DFT results

| Formula | Case | Functional | Remark | Solute-induced increase in specific grain boundary resistance [fΩ m²] | Specific resistance (resistance × area) [fΩ m²] | Average reflection probability R [%] | G/A (Landauer) [×10¹⁵ S/m²] |
|---|---|---|---|---|---|---|---|
| Mo-doped Σ27 (115)[1-10] symmetric tilt grain boundary in fcc Cu | Cu-site substitution, solute areal density 3.01 nm⁻² | PBEsol + Landauer transport | the same calculation in r2SCAN missed its lab check on pure metals' clean boundaries; may depend on the cell's size; may not be converged | 0.4 | 0.522 | 37.1 | 0.7119 |
| Σ19 (116)[1-10] symmetric tilt bicrystal of bcc W with B at the grain boundary | at interstitial sites, 3.23 atoms nm⁻² of solute | r²SCAN + Landauer transport | this method missed its lab check on pure metals' clean boundaries; the functionals differ widely on the added resistance; may not be converged | -0.070 | 1.23 | 51.9 | 0.4222 |